Simulation summary

compound & system & method & remark & result \\
\hline
W-substituted Σ5 (210)[001] STGB (Ru site) of CsCl-type RuAl & solute coverage 0.84 atoms/nm² & PBEsol + Landauer transport & the same calculation in r2SCAN missed its lab check on pure metals' clean boundaries; may not be converged & additional specific resistance due to the solute 0.23 fΩ m²; specific resistance 1.93 fΩ m²; average reflection probability R 72.1 %; areal Landauer conductance 0.3731 ×10¹⁵ S/m² \\
thermal ALD cycle Ru(CO)$_5$/purge/O$_2$/purge/H$_2$/purge for Ru growth on Ru(0001) & doses: 10 Pa for 2 s then 100 Pa for 10 s then 100 Pa for 10 s, with 5 s purges & a mean-field microkinetic model on r2SCAN+rVV10//rev-vdW-DF2 (worse than guessing on published processes) & this model missed its lab check; the model has no sink for the precursor's carbon, so any that stays limits growth & lowest deposition temperature within the ALD window, scanned from 50 to 400 °C 100 °C \\
orthorhombic Hf0.5Zr0.5O2 between TiN(111) electrodes & Ti atom (bonded to 1 O at 2.01 Å and 6 N at 2.17 to 2.24 Å; bonded to the added O; 2.5 Å into the electrode from the electrode's outer plane that the polarization points away from) at interstitial O (2.6 Å into the electrode from the electrode's outer plane that the polarization points towards) in a stack & r2SCAN ΔSCF & atoms' shifts narrowly missed their lab check; one small model of the interface; a lower structure may be missing; the stack's own moments are left out & Ti 2p3/2 XPS peak position in binding energy (E$_F$ = 0, calibrated to one measured peak) 455.48 eV; Ti 2p core-level shift relative to the mean binding energy inside the defect-free electrode 0.36 eV \\
amorphous SiO$_2$ slab bearing 4.1 OH per square nanometer of surface & band of the symmetric Si-C stretch of CH3 bonded to Si (mixed with the motion of the slab's own bonds; one mode per cell) at the reacting site after the step O-H* + SiMe3(OEt) → O-SiMe2(OEt)* + CH4, cell covering 1.5 square nanometres & r2SCAN+rVV10 & one small patch, and a learned potential made the glass; the product may have lower forms & average length of the bonds undergoing the stretching vibration 1.845 angstrom; k$_∥$ (Cartesian, interatomic, along the bond) 16.3 eV/Å² \\